| crystal | symmetry | theory | result |
|---|---|---|---|
| FeB-type TiSi | Pnma | DFT-PBEsol | volume 14.6 Å³/atom |
| PbSbVO5 | P-1 | PBE+U | largest spin moment on one atom 0.000 μB |